Calculated properties

## melt-quenched amorphous InGaZnO4 (quench rate 270 K/ps), O atom (bonded to 1 In, 1 Ga and 1 Zn; 2.52 Å from the defect) at interstitial H (charge +1; as a hydroxyl; nearest metals Zn at 2.2 Å, Ga at 2.4 Å, Zn at 2.6 Å, Zn at 2.7 Å and In at 2.7 Å)
DFT-r2SCAN results
remark: such values missed their lab check; a learned potential made the glass
¹⁷O quadrupolar coupling constant C_Q: 6.73 MHz
asymmetry ηQ of the quadrupole coupling tensor: 0.32

## non-crystalline In-Zn oxide of metal composition In:Zn = 1:1, O atom (bonded to 1 In and 3 Zn; 3.13 Å from the defect) at an O vacancy (charge 0; the missing O was bonded to 1 In and 3 Zn; nearest metals In at 1.7 Å, Zn at 1.7 Å, Zn at 1.7 Å, Zn at 2.6 Å and Zn at 3.3 Å)
LAK on r2SCAN geometries results
remark: such values missed their lab check; a learned potential made the glass
¹⁷O quadrupolar coupling constant C_Q: -1.40 MHz

## non-crystalline In-Ga oxide of metal composition In:Ga = 3:1, O atom (bonded to 4 In; 2.93 Å from the defect) at an O vacancy holding one H (charge +1; as H on metal; the missing O was bonded to 4 In; nearest metals In at 2.0 Å, In at 2.4 Å, In at 2.5 Å, In at 2.6 Å and In at 3.2 Å)
DFT-r2SCAN results
remark: such values missed their lab check; a learned potential made the glass
¹⁷O quadrupolar coupling constant C_Q: 2.60 MHz
asymmetry ηQ of the quadrupole coupling tensor: 0.35

## amorphous Ga2O3 (a-Ga2O3), O atom (bonded to 3 Ga; 3.26 Å from the defect) at interstitial H (charge -1; as a hydroxyl; nearest metals Ga at 2.6 Å, Ga at 2.6 Å, Ga at 2.8 Å, Ga at 2.9 Å and Ga at 3.1 Å)
LAK on r2SCAN geometries results
remark: such values missed their lab check; a learned potential made the glass; metals trap two of the electrons, and in HSE06 such forms are almost never as stable as charge +1; includes a lasting rearrangement of the glass
¹⁷O quadrupolar coupling constant C_Q: 4.61 MHz

## amorphous In-Ga-Zn oxide (In:Ga:Zn = 2:3:1), O atom (bonded to 2 In and 2 Ga; 3.05 Å from the defect) at an O vacancy holding two H (charge +2; as one H on metal and a hydroxyl; the missing O was bonded to 1 In and 2 Ga; nearest metals Ga at 2.0 Å, In at 2.0 Å, Ga at 2.5 Å, Zn at 3.5 Å and Ga at 3.5 Å)
LAK on r2SCAN geometries results
remark: such values missed their lab check; a learned potential made the glass
¹⁷O quadrupolar coupling constant C_Q: 2.52 MHz

## amorphous In-Ga-Zn oxide (In:Ga:Zn = 1:3:2), O atom (bonded to 2 Ga and 1 Zn; 2.67 Å from the defect) at interstitial H (charge -1; as a hydroxyl; nearest metals Zn at 2.4 Å, Zn at 2.5 Å, Zn at 2.8 Å, In at 2.9 Å and Ga at 2.9 Å)
DFT-r2SCAN results
remark: such values missed their lab check; a learned potential made the glass; metals trap two of the electrons, and in HSE06 such forms are almost never as stable as charge +1
¹⁷O quadrupolar coupling constant C_Q: 5.21 MHz
asymmetry ηQ of the quadrupole coupling tensor: 0.88

## non-crystalline In-Ga oxide of metal composition In:Ga = 1:1, O atom (bonded to 1 In and 3 Ga; 2.93 Å from the defect) at an O vacancy holding one H (charge -1; as H on metal; the missing O was bonded to 1 In and 2 Ga; nearest metals In at 1.5 Å, Ga at 1.7 Å, Ga at 2.7 Å, Ga at 3.5 Å and In at 3.7 Å)
HSE06 on r2SCAN geometries results
remark: such values missed their lab check; a learned potential made the glass; metals trap two of the electrons, and in HSE06 such forms are almost never as stable as charge +1
¹⁷O quadrupolar coupling constant C_Q: 2.46 MHz

## non-crystalline In-Zn oxide of metal composition In:Zn = 1:3, O atom (bonded to 1 In and 3 Zn; 2.91 Å from the defect) at an O vacancy holding one H (charge -1; as H on metal; the missing O was bonded to 3 In and 1 Zn; nearest metals In at 1.7 Å, Zn at 2.0 Å, Zn at 2.2 Å, Zn at 2.7 Å and Zn at 3.0 Å)
LAK on r2SCAN geometries results
remark: such values missed their lab check; a learned potential made the glass; it may ionize in a larger cell; metals trap two of the electrons, and in HSE06 such forms are almost never as stable as charge +1; the sign means little, as η is near 1
¹⁷O quadrupolar coupling constant C_Q: 2.30 MHz

## amorphous In2O3 (a-In2O3), O atom (bonded to 4 In; 2.84 Å from the defect) at interstitial H (charge -1; as a hydroxyl; nearest metals In at 2.6 Å, In at 2.7 Å, In at 2.8 Å, In at 2.8 Å and In at 3.1 Å)
DFT-r2SCAN results
remark: such values missed their lab check; a learned potential made the glass; it may ionize in a larger cell; metals trap two of the electrons, and in HSE06 such forms are almost never as stable as charge +1; includes a lasting rearrangement of the glass; the sign means little, as η is near 1
¹⁷O quadrupolar coupling constant C_Q: -2.05 MHz
asymmetry ηQ of the quadrupole coupling tensor: 0.93

## amorphous multicomponent oxide with In, Ga and Zn cations in a mole ratio of 2:2:1, O atom (bonded to 1 In and 2 Ga; 2.63 Å from the defect) at interstitial H (charge -1; as H on metal; nearest metals In at 1.8 Å, In at 1.9 Å, Ga at 2.7 Å, Ga at 3.2 Å and In at 3.4 Å)
DFT-r2SCAN results
remark: such values missed their lab check; a learned potential made the glass; usually not the lowest form at this charge
¹⁷O quadrupolar coupling constant C_Q: 4.96 MHz
asymmetry ηQ of the quadrupole coupling tensor: 0.57

## amorphous multicomponent oxide with In, Ga and Zn cations in a mole ratio of 2:1:1, O atom (bonded to 1 In, 1 Ga and 1 Zn; 3.36 Å from the defect) at an O vacancy holding one H (charge -1; as H on metal; the missing O was bonded to 2 In and 2 Zn; nearest metals Zn at 1.5 Å, Zn at 2.1 Å, In at 2.5 Å, In at 2.5 Å and In at 2.9 Å)
LAK on r2SCAN geometries results
remark: such values missed their lab check; a learned potential made the glass; it may ionize in a larger cell; metals trap two of the electrons, and in HSE06 such forms are almost never as stable as charge +1; includes a lasting rearrangement of the glass
¹⁷O quadrupolar coupling constant C_Q: 3.24 MHz

## amorphous In-Ga-Zn oxide (In:Ga:Zn = 3:1:2), O atom (bonded to 2 In and 1 Ga; 3.08 Å from the defect) at interstitial H (charge +1; as a hydroxyl; nearest metals Zn at 2.4 Å, In at 2.5 Å, In at 2.7 Å, Ga at 3.0 Å and In at 3.0 Å)
HSE06 on r2SCAN geometries results
remark: such values missed their lab check; a learned potential made the glass
¹⁷O quadrupolar coupling constant C_Q: 5.37 MHz

## non-crystalline Ga-Zn oxide of metal composition Ga:Zn = 1:5, O atom (bonded to 4 Zn; 3.80 Å from the defect) at interstitial H (charge +1; as a hydroxyl; nearest metals Zn at 2.3 Å, Zn at 2.4 Å, Zn at 2.5 Å, Zn at 2.7 Å and Zn at 2.7 Å)
DFT-r2SCAN results
remark: such values missed their lab check; a learned potential made the glass; includes a lasting rearrangement of the glass
¹⁷O quadrupolar coupling constant C_Q: 2.21 MHz
asymmetry ηQ of the quadrupole coupling tensor: 0.61

## non-crystalline Ga-Zn oxide of metal composition Ga:Zn = 1:2, O atom (bonded to 1 Ga and 2 Zn at 1.83 to 2.00 Å), defect-free, quenched sample 2
DFT-r2SCAN results
remark: such values missed their lab check; a learned potential made the glass
¹⁷O quadrupolar coupling constant C_Q: 5.16 MHz
asymmetry ηQ of the quadrupole coupling tensor: 0.23

## amorphous multicomponent oxide with In, Ga and Zn cations in a mole ratio of 4:1:1, O atom (bonded to 4 In; 3.01 Å from the defect) at interstitial H (charge +1; as a hydroxyl; nearest metals In at 2.7 Å, In at 2.8 Å, In at 2.9 Å, In at 3.0 Å and In at 3.1 Å)
HSE06 on r2SCAN geometries results
remark: such values missed their lab check; a learned potential made the glass; includes a lasting rearrangement of the glass
¹⁷O quadrupolar coupling constant C_Q: 2.05 MHz

## non-crystalline In-Zn oxide of metal composition In:Zn = 2:1, O atom (bonded to 3 In and 1 Zn; 2.14 Å from the defect) at interstitial H (charge +1; as a hydroxyl; nearest metals Zn at 2.7 Å, In at 2.7 Å, In at 2.9 Å, Zn at 3.0 Å and In at 3.2 Å)
LAK on r2SCAN geometries results
remark: such values missed their lab check; a learned potential made the glass
¹⁷O quadrupolar coupling constant C_Q: 3.47 MHz